Calculated properties

At the HSE06 level, interstitial O atom in the vicinity of the SiO2/Si3N4 interface (host a-Si3N4, depth from interface 1: 3.2 Å, bonded neighbors: 2 Si at q = 0, 2 Si at q = -2) (remark: one site in one model; shallow levels aren't counted; probably a metastable form) shows a stable charge state with the Fermi level at the conduction band minimum of a-Si3N4 of -2 e.